behierite (BTaO4) by rSCAN (remark: doubtful: it includes the strain energy of another functional's geometry) -> ΔHf -2.98 eV/atom
monoclinic Mo2W2SeTe7 [Pm, no. 6], 2 + 2 superlattice by rev-vdW-DF2 -> ΔHf -0.20 eV/atom
hexagonal CsVBr3 [P6_3/mmc, no. 194] by r2SCAN+rVV10 (remark: not the ground state; doubtful: it includes the strain energy of another functional's geometry) -> ΔHf -1.82 eV/atom
orthorhombic PbSnSSe [Pmm2, no. 25] by DFT-PBE -> ΔHf -0.48 eV/atom
trigonal Hg2Zn2TeSSe2 [P3m1, no. 156], 3 + 3 superlattice by PBE+D4 (remark: doubtful: it includes the strain energy of another functional's geometry) -> ΔHf -0.35 eV/atom
NiAs-type nickel bismuthide [P6_3/mmc, no. 194] by optB88-vdW (remark: doubtful: it includes the strain energy of another functional's geometry) -> ΔHf -0.02 eV/atom; vs experiment: formation enthalpy -1.85 kcal/mol (298 K)
rhombohedral Zr3CN [R32, no. 155] by DFT-PBE (remark: doubtful: it includes the strain energy of another functional's geometry) -> ΔHf -1.06 eV/atom
hexagonal SiMoN2 [P6_3/mmc, no. 194] by SevenNet-0 (machine-learned potential) -> ΔHf -0.14 eV/atom
Ag2InSn [P2/c], 2 + 2 superlattice by DFT-PBE (remark: doubtful: it includes the strain energy of another functional's geometry) -> ΔHf 0.07 eV/atom
orthorhombic TaNbAsP [Pmn2_1, no. 31], 2 + 2 superlattice by PET-OMat-S (machine-learned potential) -> ΔHf -0.77 eV/atom
orthorhombic CsKNa2Au4 [Pmmm, no. 47], 1 + 1 superlattice by DFT-r2SCAN -> ΔHf -0.28 eV/atom
cubic barium fluoride by DFT-PBE -> ΔHf -3.86 eV/atom; vs experiment: formation enthalpy -286.9 kcal/mol, or -4.147 eV/atom (single crystal, 298 K)
hexagonal LaThAg4 [P6/mmm, no. 191], 1 + 1 superlattice by PET-OMat-S (machine-learned potential) -> ΔHf -0.23 eV/atom
triclinic RuPtNi2Si2Ge2 [P1, no. 1], 2 + 2 superlattice by DFT-PBEsol -> ΔHf -0.52 eV/atom
monoclinic Mg6SSe5 [Cm, no. 8] by DFT-PBE -> ΔHf -1.28 eV/atom
monoclinic MgCdPbZnTe4 [Cm, no. 8], 1 + 1 superlattice by PET-OMat-S (machine-learned potential) -> ΔHf -0.48 eV/atom